First-principles data

crystal  symmetry  functional  remark  mixing energy relative to SrZnInGa2 and SrZnInCd2 in the Imm2 structure [meV atom⁻¹]
GaCdInZnSr  C2  DFT (LDA)  doubtful: it includes the strain energy of another functional's geometry  24.76